Calculated properties

Crystal	System	Theory	Remark	Log10 of the rate constant of the reaction from the adsorbed state in s⁻¹ (250 °C)
bare TiN(100) slab	reaction [C4H12NSi]* + Mo(NMe2)4 → NMe2* + [C4H12NSi]Mo(NMe2)3* (Mo(NMe2)4 = tetrakis(dimethylamido)molybdenum) at a full inhibitor layer of bis(dimethylamino)dimethylsilane (bound by SiMe2(NMe2)2 → SiC4H12N* + C2H6N*; 1.1 per nm²), A = 1.78 nm², P = 10 Pa	transition-state theory on optB88-vdW//r²SCAN+rVV10	not checked against measurements; a higher saddle may lie on the way; from a constrained structure, not a true saddle; its electronic state is in doubt; with estimated vibrations	-32.4